Calculated properties

Compound & Space group & System & Functional & Result \\
\hline
B2SeS & P21/m & - & HSE06 & volume 17.4 Å³/atom \\
La3Mg3Ni2Ga (30-31) surface & P-62m & nonmagnetic calculation & PBEsol & surface energy 1.04 J/m2 \\
K2PaCl6 (0 1 1) surface & P21/c & - & the study of adsorption in HSE06+D4 (starting from r2SCAN+rVV10's structures) & adsorption energy of CO by HSE06+D4 -0.23 eV \\
CsCuHfSe3 (1 0 0) surface & Pnma & - & the study of adsorption in HSE06+D4 (starting from r2SCAN+rVV10's structures) & adsorption energy of CO by HSE06+D4 -0.21 eV \\